Simulation summary

Crystal; Symmetry; Theory; Remark; Formation energy [eV atom⁻¹]; experimental value
TlAuBi2; P4/mmm; SevenNet-0 (machine-learned potential); doubtful: it relaxed to a cell whose proportions differ from the given one's by over 8%; 0.1; -
RuIr2Co2; I4/mmm; PBEsol; -; 0.0; -
AgGaTe2; R-3m; RPBE; doubtful: it includes the strain energy of another functional's geometry; -0.1; AgGaTe2 (I-42d): formation enthalpy -119.6 kJ/mol (298 K, EMF)
YSc6InN8; Pmm2; PBE; -; -1.6; -
HfIn3N4; Pm-3m; r2SCAN+SOC; doubtful: it includes the strain energy of another functional's geometry; -0.3; -
CdPbTe2; P3m1; optB88-vdW; doubtful: it includes the strain energy of another functional's geometry; -0.4; -
Mn2P2O7; P21/c; PBEsol; "not the ground state; doubtful: it includes the strain energy of another functional's geometry"; -2.0; -
In4PSb3; Cm; PBE; doubtful: it includes the strain energy of another functional's geometry; -0.1; -